Simulation summary

When AgAt in F-43m, cubic is calculated with the relaxation of a second structure type (r2SCAN+rVV10), the calculated change of the functional's gap to the rock-salt form is -0.31 eV and the change of volume to the rock-salt form is -19.8 %. When wurtzite LiBr in P6_3mc, hexagonal is calculated with the relaxation of a second structure type (r2SCAN), the calculated change of the functional's gap to the rock-salt form is 0.23 eV and the change of volume to the rock-salt form is -17.8 %.